Calculated properties

r2SCAN+rVV10 on rev-vdW-DF2 geometries run on pristine (110) face of NiAl, ordered monolayer of the sulfonic acid C8H18O3S (R-SO3H → RSO3* + ½ H2, R = octyl) (remark: this kind of calculation missed its lab check) finished: surface density that minimises the energy per molecule, of the two values 3.46 and 4.33 = 4.33 molecules/nm²
r²SCAN run on Al3Sc (scandium trialuminide) (Pm-3m), L12 structure, in compression along [110], other stresses relaxed finished: lateral strain ε_lat normal to the plane containing the load axis and [001] at 12% longitudinal compressive strain = 1.9 %, lateral strain ε_lat normal to the plane containing the load axis and [001] at 14% longitudinal compressive strain = 2.5 %, lateral strain ε_lat normal to the plane containing the load axis and [001] at 16% longitudinal compressive strain = 2.7 %